Computed values

LDA predicts that the (010) surface of Fe3Co (space group Immm) (5.9 Å film) has a work function of 4.6 eV.
r2SCAN gives the (100) surface plane of NbPSe (space group Immm, #71) (6.9 Å thick) a work function of 4.9 eV.
PBE gives the (110) surface of CsRb (space group Pm-3m) (16.3 Å film) a work function of 2.1 eV.
LDA gives the (10-10) surface of ZrN (space group P63/mmc) (11.0 Å film) a work function of 3.6 eV. In experiments on ZrN (Fm-3m), the work function is 3.9 eV.
optB88-vdW predicts that the (10-10) surface plane of niggliite (PtSn) (10.7 Å thick) has a work function of 4.4 eV.
PBEsol predicts that a (010) film of LaNiC2 (about 9 Å thick (on the ordered crystal's own axes), with Si for the outermost C) has a work function of 4.2 eV.
PBE predicts that the (110) surface plane of ordered Zr0.5Hf0.5N (space group P4/mmm, #123) (4.5 Å thick) has a work function of 2.6 eV.
WC predicts that the (010) surface of TaNbBi2 (space group Imm2) (5.8 Å film) has a work function of 4.1 eV.
rev-vdW-DF2 gives a nanosheet of ordered PbSn0.5Ge0.5S2 (space group Pm, #6) (2L) (remark: doubtful) a work function of 2.9 eV.
LDA predicts that the (100) surface plane of CoNiSi4 (space group C2/m, #12) (6.2 Å thick) has a work function of 5.1 eV.
RPBE predicts that the (110) surface of W (space group Im-3m) (8.9 Å film) has a work function of 4.7 eV. As measured, it has a work function of 5.25 eV ((110) face, clean surface before Cs exposure).
PBEsol predicts that the (100) surface plane of Nb2Mo3 (space group C2/m, #12) (13.1 Å thick) has a work function of 3.7 eV.
PBEsol gives a bismuth-on-titanium substitution in a sheet of TiSe2 (doped with 14.3% bismuth) a work function of 5.6 eV.
PBE gives the (10-10) surface plane of hexagonal RhB (11.6 Å thick) a work function of 4.4 eV.
revPBE predicts that the (0001) surface plane of Ag (space group R-3m, #166) (4.7 Å thick) has a work function of 4.3 eV. Experimentally, Ag (phase not stated) has a work function of 4.26 eV (relatively uncertain, photoemission).
optB88-vdW gives the (010) surface plane of VWSi4 (space group Cmmm, #65) (15.6 Å thick) a work function of 4.5 eV.